DFT results

## Sc3MgB8 (P6/mmm), spin-orbit: if heavy
r2SCAN results
ρ$_{ph}$(300 K) along the best-conducting direction (r2SCAN, SOC-corrected where applicable): 13.20 μΩ-cm
ratio of worst-direction to best-direction resistivity in r2SCAN, after any SOC correction: 1.39
phonon contribution to the resistivity at 77 K from Ziman's formula with the r2SCAN functional and any spin-orbit coupling (SOC) correction: 0.44 μΩ-cm
phonon-limited temperature coefficient of resistivity α (300 K): 0.564 % per K
r2SCAN Drude scattering time τ of electrons at room temperature, including any SOC correction: 15.1 fs
plasma frequency ω$_{p}$ (r²SCAN, with any spin-orbit correction): 4.47 eV

## Zr$_{2}$Nb$_{2}$C$_{3}$O (R-3m)
r2SCAN results
compression modulus: 254 GPa

## Zr$_{3}$O$_{2}$ (R-3c)
r2SCAN results
modulus of rigidity: 109 GPa
Young's modulus E: 275 GPa

## rocksalt zirconium mononitride
r2SCAN, for the best-conducting or the mean polarisation results
first plasmon energy E$_{p}$ (best-conducting or mean polarisation): 3.24 eV